Computed values

| compound | space group | system | functional | result |
|---|---|---|---|---|
| Mg2Zn4Se3S2Te | P1, #1 | - | DFT (PBEsol) | mh* (harmonic average over directions) 0.350 mₑ; Hill shear modulus 22.29 GPa; E_VRH 59.40 GPa; maximum zone-centre phonon frequency ω_max of the modelled cell 345.1 cm⁻¹; energy of mixing ΔE_mix (reference states: Mg2Zn4S5Te and Mg2Zn4Se5Te, both in space group P3) 5.985 meV per atom; isotropic Poisson ratio (VRH) 0.332 |
| ordered Na0.5K0.5In0.5Ga0.5F3 | F-43m, #216 | [001], [110] shear strain component = +1.5% | r2SCAN meta-GGA | wavenumber of the lowest-lying optical phonon at the Brillouin zone centre (negative if imaginary) 39.31 cm⁻¹ |
| ZrTiSnS6 | P3m1, #156 | - | r2SCAN+D3(BJ) | E_form -1.3 eV atom⁻¹ |
| Zn4S3O | P63mc, #186 | - | PET-MAD-S 1.6 (machine-learned potential) | cell volume per atom 17 Å3/atom |
| CsCaLaCl6 | P312, #149 | - | PET-MAD-S 1.6 (machine-learned potential) | Hill shear modulus 5.04 GPa; E_VRH 13.19 GPa; C11 25.40 GPa; C12 15.06 GPa; C13 7.40 GPa; C33 10.16 GPa |
| Y6SbO12 | R-3, #148 | - | HSE12s | DOS within ~0.4 eV of EF 0.427 states/eV per atom |
| ordered Ga0.5Al0.5N | R-3m, #166 | at a pressure of 16 GPa | HSE06 hybrid DFT | cell volume per atom 8 Å3/atom |
| Mo2W2Se7S | Cm | - | DFT-LDA | theoretical lowest direct bandgap 1.116 eV |